Q: What does r2SCAN give for the (010) surface of CeHfO4 (C2/c) (remark: on (010), O next to Ce, H to Hf and O)?
A: The activation barrier E_a for H2O(ads) dissociation with the exchange-correlation functional employed is 0.39 eV and the energy of the H2O splitting transition state in the functional used for this attempt is -0.60 eV.

Task: estimate the a hydrogen-like model (on r²SCAN+rVV10's band mass) result for Tl_Zn in HgZn2Se3 (Cc, No. 9) (remark: a hydrogen-like estimate).
Answer: donor transition level below the conduction band minimum 0.01 eV and deepest defect energy level (above the VBM or below the CBM, whichever is closer) 0.01 eV